- Si(110), with one H on each top Si atom, then modified (added HCl: 0.8 per nm²), recoil ejection of H from the surface, kick along the outward normal to the H atom, which has 1 H-Si bond to the surface and is outermost, 1.25 nm² cell at 0 K: r2SCAN molecular dynamics (remark: this method missed its lab check on differences between elements' cohesive energies; from the kinematics of one elastic head-on hit from behind, so not a sputtering threshold) E_min for He ions to deliver the threshold recoil 5.86 eV, E_min for Ne ions to deliver the threshold recoil 20.8 eV, E_min for Ar ions to deliver the threshold recoil 39.2 eV, E_min for Kr ions to deliver the threshold recoil 80.2 eV, E_min for Xe ions to deliver the threshold recoil 125 eV, knock-on threshold (incident electron energy) 1.73 keV
- Mo(110), with half a layer of O in threefold hollows (2×1), then modified (added Cl: 7.2 per nm²), recoil ejection of Cl from the surface, outward normal impulse on an outermost chlorine atom bound to the surface via 3 molybdenum neighbors, 1.12 nm² simulation cell at 0 K: r2SCAN molecular dynamics (remark: this method missed its lab check on differences between elements' cohesive energies; the fragment may still share charge with the slab where its flight was stopped; from the kinematics of one elastic head-on hit from behind, so not a sputtering threshold) E_min for He ions to deliver the threshold recoil 8.86 eV, E_min for Ne ions to deliver the threshold recoil 3.49 eV, E_min for Ar ions to deliver the threshold recoil 3.24 eV, E_min for Kr ions to deliver the threshold recoil 3.86 eV, E_min for Xe ions to deliver the threshold recoil 4.82 eV, knock-on threshold (incident electron energy) 49.8 keV